Calculated properties

| Crystal | Symmetry | Functional | Result |
|---|---|---|---|
| B2 CoGa | Pm-3m, #221 | DFT (r2SCAN) | density 9.17 g/cm³; energy above competing phases -13 meV/atom; cohesive energy 3.97 eV/atom; states at Fermi level 0.31 per eV per atom |
| Ca5Au4 | P2_1/c, #14 | DFT-PBE | density 6.80 g/cm³; energy above competing phases -5 meV/atom; cohesive energy 3.18 eV/atom; states at Fermi level 0.53 per eV per atom |
| PTeI | P6_3mc, #186 | vdW-DF3-opt2 | density 5.39 g/cm³; energy above competing phases 78 meV/atom |
| MnFeCo4Ge2 | P4/mmm, #123 | DFT (r2SCAN) | density 8.86 g/cm³; energy above competing phases -16 meV/atom; cohesive energy 4.56 eV/atom; states at Fermi level 0.20 per eV per atom |
| Sr2TiGeO6 | Fm-3m | r2SCAN+rVV10 | density 5.73 g/cm³; energy above competing phases -13 meV/atom; cohesive energy 6.06 eV/atom |
| LaIrZnGe2 | P4/nmm, #129 | DFT (r2SCAN) | density 9.23 g/cm³; energy above competing phases -15 meV/atom; cohesive energy 4.81 eV/atom; states at Fermi level 0.40 per eV per atom |
| Rh3Ge7 | Im-3m, #229 | DFT (r2SCAN) | density 8.30 g/cm³; energy above competing phases 76 meV/atom; cohesive energy 4.61 eV/atom; states at Fermi level 0.24 per eV per atom |
| PbAuBr3 | P2_1/c, #14 | r2SCAN+rVV10 | density 7.12 g/cm³; energy above competing phases 44 meV/atom; cohesive energy 2.91 eV/atom |
| PbGaF7 | Imma, #74 | DFT (r2SCAN) | density 4.78 g/cm³; energy above competing phases 35 meV/atom; cohesive energy 3.71 eV/atom |
| I-Cu2WS4 | - | r2SCAN+rVV10 | density 4.96 g/cm³; energy above competing phases 35 meV/atom; cohesive energy 4.66 eV/atom |
| ThZrSb | I4/mmm, #139 | r2SCAN+rVV10 | density 9.14 g/cm³; energy above competing phases -50 meV/atom; cohesive energy 5.80 eV/atom; states at Fermi level 0.73 per eV per atom |
| CuGaI4 | I-4, #82 | DFT (r2SCAN) | density 4.69 g/cm³; energy above competing phases -28 meV/atom; cohesive energy 2.44 eV/atom |